Simulation summary

Q: What does r2SCAN+D3(BJ)-ATM give for Ge2 Ti2 V1 (100) [P4/mbm] (9.8 Å slab)?
A: The electron work function is 4.01 eV.

Task: estimate the DFT-PBEsol result for a (001) film of Au4Cu2Zn3 (about 12 Å thick (on the ordered crystal's own axes)).
Answer: electron work function 4.69 eV

Q: What does DFT (r2SCAN) give for a (100) film of La2SnSe5 (about 12 Å thick (on the ordered crystal's own axes)) (remark: doubtful)?
A: The electron work function is 5.37 eV.

Task: estimate the hybrid DFT (HSE06) result for Au1 Pd3 (100) [I4/mmm] (9.8 Å slab).
Answer: electron work function 5.19 eV

Task: estimate the DFT (r2SCAN) result for the (100) surface of Y2Pd2Au [P4/mbm] (7.4 Å film).
Answer: electron work function 3.24 eV

Q: What does DFT-PBEsol give for NiAs-type AlP (10-10) [P6<sub>3</sub>/mmc] (12.4 Å slab)?
A: The electron work function is 5.69 eV.

Task: estimate the DFT-PBEsol result for a (100) slab of Rh3 Sn4 (thickness ~12 Å, Co replacing the outermost Rh atoms).
Answer: electron work function 4.18 eV

Task: estimate the DFT-PBEsol result for the (10-10) surface of Ag3Cu [R-3m] (8.1 Å film) (remark: doubtful).
Answer: electron work function 4.48 eV

Task: estimate the optB88-vdW result for the (11-20) surface of CoPdSi4 [R-3m] (5.8 Å film) (remark: doubtful: the cell's symmetry or starting geometry may have kept it from a lower structure).
Answer: electron work function 4.85 eV

Task: estimate the DFT-PBEsol result for the (100) surface of SrCoRuGe2 [I-4m2] (4.1 Å film) (remark: doubtful: this method may have relaxed the cell to another structure than the given one).
Answer: electron work function 3.90 eV

Task: estimate the HSE12s result for Ru1 V2 (11-20) [P-3m1] (10.3 Å slab).
Answer: electron work function 4.47 eV

Task: estimate the r2SCAN+SOC result for L12 Pt<sub>3</sub>Ag (311) [Pm-3m] (3.6 Å slab).
Answer: electron work function 5.01 eV